According to r2SCAN with hybrid band edges, a GaN channel with an a-Sc0.8Al0.2O1.5 dielectric (remark: a learned potential made the glass; this method failed a lab check: barrier for electrons) has a conduction-edge offset (insulator relative to the semiconductor) of 1.94 eV.